Computed values

Within r²SCAN+D3(BJ), InGa2Te3 [Cm] is found to have a hole conductivity effective mass (directional harmonic mean) of 0.332 m₀.
Within r²SCAN+D4, a two-dimensional crystal of Bi2Te3 [R3m] (number of layers: 3) is found to have a hole conductivity effective mass (directional harmonic mean) of 4.474 m₀.
Within DFT-PBEsol, RbTeS2 [P1] (remark: doubtful) is found to have a hole conductivity effective mass (directional harmonic mean) of 1.009 m₀.
Within DFT-PBEsol, KSr2BiO5 [Immm] (remark: doubtful) is found to have a hole conductivity effective mass (directional harmonic mean) of 2.355 m₀.